compound	symmetry	method	result
Ba$_2$N$_2$Te	C2/c	r2SCAN+rVV10	absolute local spin moment on N including SOC 0.24 Bohr magnetons
Sc$_5$Nb$_2$C$_5$	C2/m	r²SCAN	average QTAIM charge of Sc 1.57 e; average QTAIM charge of Nb 1.34 e; average QTAIM charge of C -2.11 e